DFT results

compound, symmetry, system, functional, "near-Fermi-level density of states (DOS, window half-width ≈ 0.4 eV) [states/eV per atom]"
Zr2WGe2, P4/mbm, "Nb substituting for Zr, 1 in 12", r2SCAN+SOC, 0.336